Simulation summary

According to r2SCAN meta-GGA, AgSe₃Sn₂ (Immm) (+1% biaxial strain in the (001) plane) has a computed band gap of 0.0 eV.